First-principles data

We ran DFT (PBEsol) on Li3Na3Cl4I2 [P2/m] (remark: without LO-TO splitting) and found that its top zone-centre optical mode is 294 1/cm.
We ran AM05 on Zr2BC [R-3m] (remark: without LO-TO splitting) and found that its top zone-centre optical mode is 613 1/cm.
We ran PET-OMat-S (machine-learned potential) on NiPdGeSi [Pmn2_1] (remark: without LO-TO splitting) and found that its top zone-centre optical mode is 327 1/cm.
When HfSiC2 [P6_3mc] is calculated with PET-OMat-S (machine-learned potential) (remark: without LO-TO splitting), the top zone-centre optical mode is 824 1/cm.
When NiCoFe [Imm2] is calculated with PET-OMat-S (machine-learned potential) (remark: without LO-TO splitting), the top zone-centre optical mode is 255 1/cm.
When Pt4Pd2Ge3 [Amm2] is calculated with PET-MAD-S 1.6 (machine-learned potential) (remark: without LO-TO splitting), the top zone-centre optical mode is 251 1/cm.
When AuPtBa2As2 [P-6m2] is calculated with DFT (PBEsol) (remark: without LO-TO splitting), the top zone-centre optical mode is 191 1/cm.
We ran PET-OMAD-S (machine-learned potential) on Ga2AlAsSb2 [P3m1] (remark: without LO-TO splitting) and found that its top zone-centre optical mode is 346 1/cm.
We ran DFT (PBEsol) on B2NP [R3m] (remark: without LO-TO splitting) and found that its top zone-centre optical mode is 988 1/cm.
We ran DFT (PBEsol) on SnSi2CGe2 [I-4m2] (remark: without LO-TO splitting) and found that its top zone-centre optical mode is 508 1/cm.
When SnGeS4 [P2/m] is calculated with PET-OMat-S+D3(BJ) (machine-learned potential) (remark: without LO-TO splitting), the top zone-centre optical mode is 364 1/cm.
When TiNbO4 [P21/c] is calculated with MACE-MPA-0 (machine-learned potential) (remark: without LO-TO splitting), the top zone-centre optical mode is 575 1/cm.
When PtSn2ZrSe8 [P2/m] is calculated with PET-MAD-S 1.6+D3(BJ) (machine-learned potential) (remark: without LO-TO splitting), the top zone-centre optical mode is 238 1/cm.
When Bi2Y2Se3Te3 [Cm] is calculated with MACE-MPA-0+D3(BJ) (machine-learned potential) (remark: without LO-TO splitting), the top zone-centre optical mode is 202 1/cm.
We ran MEAM (force field) on Al4Ni3 [C2/m] (remark: doubtful: it relaxed to a cell whose proportions differ from the given one's by over 8%; without LO-TO splitting) and found that its top zone-centre optical mode is 399 1/cm.
When Ni2SeTe [P4mm] is calculated with DFT-LDA (remark: without LO-TO splitting), the top zone-centre optical mode is 263 1/cm.
When AlInNSb [R3m] is calculated with PET-OMAD-S (machine-learned potential) (remark: without LO-TO splitting), the top zone-centre optical mode is 671 1/cm.
When PdFeSi4 [R-3m] is calculated with DFT (PBEsol) (remark: without LO-TO splitting), the top zone-centre optical mode is 400 1/cm.
We ran DFT-LDA on In2BrI [Amm2] (remark: without LO-TO splitting) and found that its top zone-centre optical mode is 103 1/cm.
When Pt3Pa [P6_3/mmc] is calculated with DFT (PBEsol) (remark: without LO-TO splitting), the top zone-centre optical mode is 159 1/cm.
We ran PET-OMat-S (machine-learned potential) on Pb5S4Se [R-3m] (remark: without LO-TO splitting) and found that its top zone-centre optical mode is 222 1/cm.
When CdPbTe2 [Pmn2_1] is calculated with PET-OMAD-S (machine-learned potential) (remark: doubtful: it relaxed to a cell whose proportions differ from the given one's by over 8%; without LO-TO splitting), the top zone-centre optical mode is 131 1/cm.
When SnInCu2Au2 [I4mm] is calculated with PET-MAD-S 1.6 (machine-learned potential) (remark: without LO-TO splitting), the top zone-centre optical mode is 174 1/cm.
When Ge2NPO [Cc] is calculated with DFT (PBEsol) (remark: without LO-TO splitting), the top zone-centre optical mode is 752 1/cm.